B solute at the Σ9 (114)[1-10] STGB in bcc Mo, 1.19 solutes per nm² of boundary by r²SCAN (remark: this method missed its lab check) -> impurity segregation energy at its preferred segregation site, relative to its preferred site in bulk molybdenum (negative if bound) -3.45 eV